Simulation summary

At the PBEsol level, the band of the O-H stretch of weakly hydrogen-bonded OH bonded to Si (the higher in wavenumber of 2 such; one mode per cell) at the reacting site after the step O-H* + RuCpEt(CO)2 → O-Ru(C5H5)(CO)2* + C2H6 on α-cristobalite SiO2(101) slab bearing 4.9 single silanols (≡Si-OH) per square nanometer of surface (computational cell 1.6 nm² in area) (remark: such values missed their lab check in r2SCAN+rVV10; the product may have lower forms) shows a band position (harmonic approximation) of 3686 cm-1.